| Crystal | Space group | Case | Theory | Remark | Result |
|---|---|---|---|---|---|
| HfBi2 | Pnnm | r2SCAN structure, axes c < a < b | HSE06 + Boltzmann transport with a constant mean free path | the same calculation in r2SCAN missed its lab check; without dispersion, so weakly bound layers or chains may lie too far apart; the mean Hall coefficient's sign depends on the scattering that is assumed; so anisotropic that a polycrystal's value can lie far from the mean | apparent carrier density from the size of the mean Hall coefficient at 295 K 0.257 ×10²² cm⁻³; Hall mobility at 295 K per nm of mean free path 3.18 cm²/(V s) |
| a-InGaZnO (In:Ga:Zn = 3:2:1) with one O atom replaced by Cl | - | at an O site with original Ga–O bonds of 1.88 and 1.89 Å and In–O bonds of 2.25 and 2.29 Å | HISS | a learned potential made the glass; not checked against measurements; one site in one model | transition level below conduction band (+1/-1) 0.10 eV |